DFT results

crystal, symmetry, case, theory, remark, result
clean RuAl(110), -, "surface Ru atom (bonded to 6 Al and 4 Ru, and to C and Mg of the adsorbate; 0.2 Å above the adsorbate-free surface's top heavy atom; one of 2 alike) beside intact adsorbed MgCp2, coverage = 1.00/nm2", PBEsol ΔSCF on r2SCAN+rVV10 geometries, "its lab check passed, but had no case like this; partly dissociated, with a bond stretched by over 18%; its calibration, in a metal, may not carry over; at best metastable, as a reacted form is lower", Ru 3d5/2 XPS peak position on a Fermi-referenced binding-energy scale calibrated with one measured line 278.82 eV
the gas-phase dissociative ionization e⁻ + AsH2(OtBu) → AsH2 + OtBu⁺ (rearranged) + 2 e⁻, -, -, B2GP-PLYP-D3(BJ)//ωB97X-D3(BJ), not checked against measurements, thermodynamic threshold (T = 0 K) 8.66 eV
RhAl, Pm-3m, off-center O on Al's site, r2SCAN + defect scattering theory, not checked against measurements; may not be converged with the cell's size, Δρ0/c in the dilute limit 37.7 μΩ cm per at.%
niobium tin carbide MAX phase, -, after r2SCAN structural relaxation, PBEsol + Boltzmann transport with a constant mean free path, not checked against measurements, three-axis average of the transverse orbital MR at a field-mean free path product of 100 T nm 0.71 %; three-axis average of the transverse orbital MR at a field-mean free path product of 1000 T nm 24 %; three-axis-averaged longitudinal orbital magnetoresistance at Bλ = 100 T·nm 0.24 %; three-axis-averaged longitudinal orbital magnetoresistance at Bλ = 1000 T·nm 7.2 %
single copper adatom on the (110) surface of molybdenum with half a monolayer of oxygen ordered (2×1) in threefold hollow sites, -, -, r2SCAN+rVV10, -, "shortest adatom–Mo bond length at the saddle point of the hop with the lowest activation energy 2.46 Å; perpendicular height at the transition state for the most favourable hop, referenced to the clean surface's highest atom 0.99 Å; net atomic charge from Bader analysis at the saddle of the easiest hop 0.04 e; adatom spin moment magnitude (Hirshfeld) at the lowest-barrier hopping saddle point 0.00 μB"
AlMe2Cl adsorbed on α-quartz SiO2(10-10) with 7.6 vicinal silanols per nm², -, "intact molecule, surface coverage 0.76 nm^-2", r2SCAN+rVV10, -, "surface deformation energy 0.44 eV; E(adsorbate in adsorbed geometry) − E(relaxed free adsorbate) 0.34 eV; interaction energy (E_int) of the distorted fragments, adsorbate and surface -2.21 eV; Ec^nl contribution to E_ads -0.31 eV"
β-Ga2O3 (C2/m) with Sb on 4.17% of the Ga sites (1.6×10²¹ cm⁻³), -, "periodic array of neutral dopants, site beside 6 O, at the undoped r2SCAN lattice, site symmetry m, no spin-orbit coupling", TASK on r2SCAN geometries, "not checked against measurements; another form is close in energy, and other methods may prefer it; one dopant per cell can't show mixed charge states", ratio of free-carrier concentration in the host bands to dopant concentration 0.00
"freestanding Hf0.5Zr0.5O2 membrane with (111) faces and 5 cation layers, derived from the monoclinic P21/c polymorph", -, "alternating Hf and Zr planes, 1 O per surface per 49 Å² cell replaced by 2 F each", r2SCAN+rVV10, not checked against measurements, mean d(M–O_3c) on the lower-E_vac face 2.16 Å; average QTAIM atomic charge of O coordinated to 3 cations at the surface with the lower vacuum level -1.33 e; mean d(M–O_4c) on the lower-E_vac face 2.19 Å; average QTAIM atomic charge of O coordinated to 4 cations at the surface with the lower vacuum level -1.36 e
MgO, Fm-3m, "C migration by the interstitial mechanism, path: the lowest for long-range travel, charge 0", r²SCAN, not checked against measurements, E_mig 2.90 eV; migration volume (positive if pressure raises the barrier) 0.9 Å^3
Al5W, P6322, -, optB88-vdW//rev-vdW-DF2, -, harmonic formation enthalpy at 298 K -0.156 eV per atom
TiN(111)/Hf0.5Zr0.5O2 (orthorhombic)/TiN(111) + 5.6 O/nm², -, added F atom (bonded to 2 Hf at 2.13 to 2.17 Å and 1 Ti at 2.20 Å; 2.0 Å into the orthorhombic Hf0.5Zr0.5O2 from the electrode's outer plane that the polarization points towards) at F on O's site (2.0 Å into the orthorhombic Hf0.5Zr0.5O2 from the electrode's outer plane that the polarization points towards) in a stack, LAK ΔSCF on r2SCAN geometries, atoms' shifts narrowly missed their lab check; one small model of the interface; the oxide has a head-to-head domain wall; the oxide's binding energies are probably too high, Fermi-level-referenced F 1s binding energy (calibrated with one measured line) 686.25 eV
elementary step CH2OH* → CH2* + OH* on Si-terminated RhSi(011) in the MnP structure (b < a < c setting), -, -, harmonic transition-state theory on optB88-vdW//rev-vdW-DF2, the same calculation in rev-vdW-DF2 missed its lab check on barriers, "decadic logarithm of the forward rate coefficient in s⁻¹ at 200 °C 7.9; decadic logarithm of the forward rate coefficient in s⁻¹ at 300 °C 8.6; decadic logarithm of the forward rate coefficient in s⁻¹ at 400 °C 9.1; log10 of the reverse rate coefficient in s⁻¹ per surface site at 300 °C, for unit coverages of the reacting species -1.9"
"Pca2₁ HfO2 with 6.25% Nd on cation sites, compensated by vacancies on 1.56% of O sites", -, "no applied stress, one quasirandom Hf30Nd2O63 supercell, single-domain homogeneous reversal, Pbcm-mediated, O crossing from one side of the cation planes to the other", r²SCAN, the same calculation in r2SCAN+rVV10 missed its lab check; real films switch at far lower fields, "intrinsic coercive field from the maximum slope of the switching path, forward 18.8 MV/cm; intrinsic coercive field for backward switching, from the steepest slope of the energy path 18.5 MV/cm"
gas-phase reaction Nb((CH3)3CN)(N(CH3)2)3 → Nb(CH3C(CH3)N)(N(CH3)2)3 + CH3, -, -, a collision-limit estimate on ωB97M(2)//PBE0-D3(BJ) with Lindemann falloff, not checked against measurements, log10 of the upper limit to the rate constant in s⁻¹ at 300 °C in 100 Pa of N2 -8.0
monoclinic HfO2(010) film with Mo(110) top and bottom electrodes and 5.6 × 10¹⁴ cm⁻² of extra oxygen, -, Hf atom (bonded to 6 O at 2.05 to 2.20 Å and 1 Mo at 3.52 Å; 2.7 Å into the monoclinic HfO2(010) from the electrode's outer plane) in a stack, LAK ΔSCF on r2SCAN geometries, "atoms' shifts narrowly missed their lab check; one small model of the interface; a final state screened by an electron from the metal, up to 1 eV under the poorly screened one; the shift's zero is unsure by a few tenths of an eV; the frozen core made Hf's shifts 21% too large in test molecules", Hf 4f core-level shift with respect to the mean binding energy 3–5.5 Å from the metal in m-HfO2(010) -0.53 eV
wurtzite gallium mononitride, -, "Si substitutional on Ga neighboring the Ga vacancy (Si(Ga)–V(Ga)), charge 0, spin 1, about C1 symmetry, nucleus: Si with 4 N at 1.70 to 1.80 Å, part of the defect, 5.15 Å from the atom with the most spin", HSE06, the ground state is unsure, spin density integrated over the atom's Voronoi cell 0.000 electrons